First-principles data

gaseous MgPhCl, name: chloro(phenyl)magnesium by ωB97M-V without VV10//ωB97X-D3(BJ) (remark: not checked against measurements) → mean static electronic polarizability 16.1 Å³
gaseous CrCpF, name: (cyclopentadienyl)fluorochromium by ωB97M-V without VV10//ωB97X-D3(BJ) (remark: not checked against measurements) → mean static electronic polarizability 11.6 Å³
gaseous Nb(O)H(OiPr)2, name: hydridodiisopropoxooxoniobium by ωB97M-V without VV10//ωB97X-D3(BJ) (remark: not checked against measurements) → mean static electronic polarizability 19.0 Å³
gaseous As(NH2)(NHtBu)2, name: aminobis(tert-butylamino)arsine by ωB97M-V without VV10//ωB97X-D3(BJ) (remark: not checked against measurements) → mean static electronic polarizability 23.7 Å³
gaseous MnCp(CO)2(NH3), name: amminedicarbonyl(cyclopentadienyl)manganese by ωB97M-V without VV10//ωB97X-D3(BJ) (remark: not checked against measurements) → mean static electronic polarizability 17.6 Å³